Computed values

Q: What does DFT-r2SCAN give for beta-Co₂As₂O₇ (110) (9.9-Å-thick slab) (remark: doubtful: the cells may differ in a second way, such as a distortion that only some of them made, so their differences needn't come from the stated change)?
A: The VBM depth below vacuum is 6.43 eV.

Task: estimate the r2SCAN-L result for a neutral Y vacancy in Y2Ir4CuP3 (space group P-4m2) (40-atom cell, from the pure elements) (remark: doubtful: it includes the strain energy of another functional's geometry).
Answer: formation enthalpy 3.87 eV

Q: What does rev-vdW-DF2 give for orthorhombic intermetallic Ti₄Al (100) (space group Imma, #74) (6.6-Å-thick slab) (remark: doubtful: it includes the strain energy of another functional's geometry)?
A: The surface energy γ is 2.10 J m⁻².

Q: What does r2SCAN-L give for a neutral Ta-on-Mn antisite in Ta3Mn (space group Pm-3n) (32-atom cell, Mn-rich) (remark: doubtful: it includes the strain energy of another functional's geometry)?
A: The formation enthalpy is 0.68 eV.

Task: estimate the DFT-PBEsol result for the neutral Ni vacancy (10-fold site) in tetragonal intermetallic TiNi₁₂ (space group I4/mmm, #139) (26-atom host supercell).
Answer: mean radial displacement of the defect's first coordination shell (positive outward) -0.064 Å and maximum host-atom displacement 0.149 Å

Task: estimate the DFT-r2SCAN result for the neutral Si vacancy (site 2 of 5) in monoclinic Ti₆Zr₂Si₇Ge (space group Cm, #8) (32-atom host supercell).
Answer: mean radial displacement of the defect's first coordination shell (positive outward) 0.008 Å and maximum host-atom displacement 0.161 Å

Q: What does DFT-r2SCAN give for a substitutional Bi impurity at the Sb site in tetragonal La₄SbSe₃ (space group I4/mmm, #139) (1/5 substitution)?
A: The a is 6.245 Å, the unit-cell parameter c is 12.46 Å, the avg. dopant–NN distance (6 neighbors) is 3.178 Å and the relative variation of the volume per atom is 0.316 %.

Task: estimate the DFT-r2SCAN result for tetragonal intermetallic SrAu₂Al₂ (100) (space group P4/nmm, #129) (4.4-Å-thick slab) (remark: doubtful).
Answer: average DOS within approximately ±0.2 eV of the Fermi level 0.499 states/eV per atom

Q: What does DFT-r2SCAN give for rhombohedral Mn₂NiCoCa₆O₁₂ (space group R32, #155) (remark: not the ground state)?
A: The maximum local spin moment is 2.737 Bohr magnetons and the ΔH_mix relative to Ca₃CoMnO₆ (R3̄c) and Ca₃NiMnO₆ (R3̄c) is 0.939 meV per atom.

Q: What does MACE-MPA-0 (machine-learned potential) give for tetragonal intermetallic Sc₅IrZn₄ (space group P4/mmm, #123)?
A: The isotropic shear modulus μ (Hill approximation) is 43.51 GPa, the aggregate Young's modulus Y (VRH) is 109.2 GPa, the C11 is 105.2 GPa, the C12 is 63.66 GPa, the C13 is 55.04 GPa and the C33 is 109.7 GPa.

Q: What does SevenNet-l3i5 (machine-learned potential) give for orthorhombic intermetallic Zr₂Co₂Al (100) (space group Immm, #71) (4.0-Å-thick slab)?
A: The surface energy γ is 1.77 J m⁻².

Q: What does DFT-PBEsol give for orthorhombic intermetallic NbNi₂ (110) (space group Cmcm, #63) (7.7-Å-thick slab)?
A: The average distance from each atom to its closest neighbor is 2.397 Å, the extent of the slab's atomic coordinates along the surface normal is 6.468 Å and the smallest interatomic separation is 2.323 Å.